Simulation summary

oxygen vacancy (V_O) in amorphous indium gallium zinc oxide with In:Ga:Zn = 10:1:1 (sample #1, 177 atoms) was studied in HSE06 (remark: a learned potential made the glass; not checked against measurements), where its long-range diffusion barrier relative to the most stable site, q = +2 equals 1.37 eV.
the gas-phase silylation Al(CH3)2Cl + SiHCl3 → Al(SiCl3)(CH3)Cl + CH4 was studied in transition-state theory with Eckart tunneling on ωB97M-V//ωB97X-D3(BJ) (remark: not checked against measurements), where its log10 of the fraction of collisions leading to reaction at 100 °C (high-pressure limit) equals -24.9, its log10 of the fraction of collisions leading to reaction at 200 °C (high-pressure limit) equals -20.9, its log10 of the fraction of collisions leading to reaction at 300 °C (high-pressure limit) equals -18.2 and its log10 of the fraction of collisions leading to reaction at 400 °C (high-pressure limit) equals -16.3.